crystal; space group; system; method; remark; result
orthorhombic TiWPt2Al4; Pmm2; -; DFT-LDA; doubtful: it includes the strain energy of another functional's geometry; enthalpy of formation -0.47 eV per atom
H3GaNF3; Aem2; +1.5% biaxial strain in the (010) plane; PET-OMat-S+D3(BJ) (machine-learned potential); -; "energy difference ΔE with respect to the unstrained lattice 0.975 meV/atom; average in-plane stress (tensile positive) 1.064 GPa"
orthorhombic NiNb2O6; Cmmm; -; HSE; not the ground state; maximum spin magnetic moment on a single atom 1.732 μB
tetragonal ErCoC; P42/mmc; -1.6% axial strain in the [100] direction; GGA-PBEsol; -; "c lattice constant 6.720 Å; ρ_calc 9.331 g/cm3; mean nearest-neighbor separation 1.997 Å; shortest C–neighbor distance in the first coordination shell 1.761 Å; longest center-to-vertex distance in the C coordination polyhedron 1.791 Å; mean lateral strain ε_lat 0.372 %"